DFT results

compound; symmetry; functional; result
monoclinic CaVAs2O8; C2/m; HSE; net magnetic moment 0.08 μB per atom
tetragonal TiCuAl6; P4/mmm; BLYP; density of states within about 0.4 eV of the Fermi level 0.506 states/eV per atom